Task: estimate the r²SCAN result for a (100) film of LaNiCuSi2 (about 8 Å thick (on the ordered crystal's own axes), with Ag for the outermost Cu).
Answer: work function φ 4.0 eV

Q: What does HSEsol give for the (001) surface of HfCoSi2 (space group Cmcm) (3.9 Å film) (remark: doubtful: it includes the strain energy of another functional's geometry)?
A: The E_surf is 2.0 J/m².

Task: estimate the sX-LDA result for the (10-10) surface plane of β-tricalcium dinitride (3.5 Å film).
Answer: computed minimum direct energy gap 0.612 eV
Experiment gives bulk Ca3N2 (α, anti-bixbyite, Ia-3) a band gap of 1.55 eV.

Q: What does rev-vdW-DF2 give for the (110) surface of TaMo10 (space group C2/m) (4.1 Å film) (remark: doubtful: it includes the strain energy of another functional's geometry)?
A: The E_surf is 3.3 J/m².

Task: estimate the r²SCAN+D3(BJ)-ATM result for the (11-20) surface of BeZn4S5 (space group R3m) (7.4 Å film).
Answer: EA 3.2 eV

Q: What does AM05 give for the (001) surface plane of K2TlVSe4 (space group I-42m) (19.1 Å film)?
A: The computed bandgap energy is 0.9 eV.

Task: estimate the rev-vdW-DF2 result for BiSbSeTe2 (space group Cm).
Answer: formation energy -0.2 eV/atom

Task: estimate the LDA result for the (001) surface plane of CrB-type strontium monogermanide (6.2 Å film).
Answer: average DOS within approximately ±0.2 eV of the Fermi level 1.086 states/eV per atom